Computed values

bare W(110), reaction Hf(NMe2)4 → C8H23HfN4* + H* (by C-H scission; Hf(NMe2)4 = tetrakis(dimethylamido)hafnium) at a full inhibitor layer of hexafluoroacetylacetone (enol) (bound by Hhfac → C5HO2F6* + ½ H2; 2.0 per nm²), less one molecule per cell,, 1.48 nm² cell, gas at 10 Pa | transition-state theory on r2SCAN+rVV10 (remark: not checked against measurements; with estimated vibrations) | E_a(from adsorbed state, 250 °C) in the Arrhenius rate law: 0.32 eV | log10 of the prefactor of the reaction from the adsorbed state in s⁻¹ at 250 °C: 13.1 | log10 of the first-order rate constant for reaction of the adsorbed species, in s⁻¹, at 250 °C: 10.1 | log10 of the reverse rate constant in s⁻¹ at 250 °C: -4.2 | log10 of the reactive sticking probability at 250 °C: 0.0
TaCl₃ adspecies on the Si termination of TaSi₂(101̄2) | r2SCAN+rVV10//rev-vdW-DF2 (remark: the same calculation in rev-vdW-DF2 missed its lab check on binding energies; the surface itself rearranges) | adsorption free energy in the harmonic approximation at 200 °C and 10 Pa: -3.07 eV | adsorption free energy in the harmonic approximation at 300 °C and 10 Pa: -2.79 eV | adsorption free energy in the harmonic approximation at 400 °C and 10 Pa: -2.51 eV
gaseous GaH3(NHMe2), name: (dimethylamine)trihydridogallium | r2SCAN-D4//ωB97X-D3(BJ) (remark: not checked against measurements; the ion is at best metastable; a dipole-bound anion wouldn't show in this basis) | adiabatic EA (anion relaxes to weakly associated fragments): -0.35 eV
a-InGaZnO₄ at a low density of 5.53 g/cm³, O atom (neighbours Zn at 2.03 Å (which has 4 O), In at 2.12 Å (5 O), Zn at 2.15 Å (5 O), In at 2.16 Å (6 O); 4.91 Å from the defect) at an O vacancy (charge +1; the missing O was bonded to 1 Ga and 2 Zn; nearest metals Ga at 1.8 Å, Zn at 1.9 Å, Zn at 2.2 Å, Zn at 3.2 Å and Zn at 3.5 Å) | HSE06 on r2SCAN geometries (remark: a learned potential made the glass; this form is never the stable one in HSE06) | integrated s spin density within the atom's PAW sphere: 0.009 electrons | p-orbital spin population in the atom's PAW sphere: 0.081 electrons